DFT results

When the reaction O-H* + Hf(NMe2)4 → O-Hf(NMe2)3* + HNMe2 (Hf(NMe2)4 = tetrakis(dimethylamido)hafnium) at a full inhibitor layer of p-toluidine (bound by toluidine + OH* → C7H8N* + H2O; 4.2 per nm²), less one molecule per cell, on amorphous HfO2 surface with an OH density of 6.7 nm⁻² (cell footprint 1.19 nm²) is calculated with HSE06-D3(BJ)//r²SCAN+rVV10 (remark: not checked against measurements; one patch of a glass that a learned potential made), the overall energy change of reaction from isolated reactants to isolated products is -0.03 eV.